Computed values

At the r2SCAN0 level, SiH4 (C2/c, monoclinic) (at a pressure of 2 GPa) shows a photon energy at which the absorption coefficient reaches 10 μm⁻¹ of 8.812 eV, a k (589 nm) of 0.000 and a k (193 nm) of 0.000.
At the GGA-PBEsol level, MgLa2BaS5 (I4/mcm, tetragonal) (+2% uniaxial deformation along [110]) shows an electron effective mass of 0.47 m0.
According to HSE, Ag5CuAs2S8 (C2, monoclinic) (at a pressure of 2 GPa) has a longest As–neighbour distance in the first coordination sphere of 2.201 Å and a volumetric strain of -3.318 %.
At the DD-r2SCANH level, TaLaSr2O6 (C2/m, monoclinic) (under biaxial strain of -3% in the (001) plane) shows a theoretical electronic band gap of 5.8 eV.
According to DD-PBE0, LiNaGeTeO6 (R3, rhombohedral) has a theoretical lowest direct bandgap of 6.812 eV and a median of the energy distribution of optical transitions of 13.52 eV.
According to HSEsol, V6WSi (Pm-3) has a mean atomic volume of 13 A^3/atom.
According to GGA-PBEsol, La2CaO4 (Fd-3m, cubic) has a mean atomic volume of 18 A^3/atom.
At the MVS level, CdP2 (Pna21, orthorhombic) shows a harmonic mean of the directional hole effective masses of 0.597 m0.